Computed values

Nb3BeC [Cmcm]; r²SCAN; formation energy: -0.44 eV per atom
trigonal LaLi3As2 [P-3m1]; r2SCAN+rVV10; formation energy: -1.18 eV per atom
rhombohedral PbTlRh3S2 [R-3m]; r2SCAN+rVV10; formation energy: -0.48 eV per atom
rhombohedral Ti7MnCaSr7O24 [R3m]; r2SCAN+U+rVV10; formation energy: -3.36 eV per atom